DFT results

## bcc Mo Σ3 (112)[1-10] coherent twin boundary with Cl at the boundary, 1.37 solute atoms per nm²
PBEsol results
remark: the same calculation in r2SCAN missed its lab check
lowest segregation energy E_seg,min with respect to the most stable solute site in bulk Mo (negative if bound): -0.50 eV

## aqueous Si-Si bond oxidation reaction SiF3-Si(SiH3)3 + H2O2 (cluster model of silicon), 3 further explicit waters, etchant at 1 mol/L, multistep oxidation
ωB97M-V/SMD//B3LYP-D4 results
remark: this method missed its lab check
Δ‡G at 25 °C (greatest increase from the reactants or any preceding local minimum): 55.9 kJ mol⁻¹
log10(k_Eyring/s⁻¹) per bond at 25 °C with 1 mol/L etchant: 3.0
log10 of the bimolecular Eyring rate constant per bond (L mol⁻¹ s⁻¹, 25 °C, dilute limit): 3.0